DFT results

## Li2O (lithium oxide) in P63mc
r²SCAN results
net spin moment: 0.00 μ_B/atom